DFT results

SevenNet-l3i5+D3(BJ) (machine-learned potential) run on BaSnGe2O7 (Imma) (remark: without LO-TO splitting) finished: highest zone-center phonon frequency = 892 cm⁻¹
PET-OMat-S (machine-learned potential) run on TiGaAl2Sb4 (P-4m2, #115) (remark: without LO-TO splitting) finished: highest zone-center phonon frequency = 314 cm⁻¹
GFN1-xTB (tight binding) run on MoSSe, isolated sheet, +1% equibiaxial in-plane strain (remark: without LO-TO splitting) finished: highest zone-center phonon frequency = 372 cm⁻¹
SevenNet-0 (machine-learned potential) run on Sc3MnBC3 (Cm, #8) (remark: without LO-TO splitting) finished: highest zone-center phonon frequency = 1022 cm⁻¹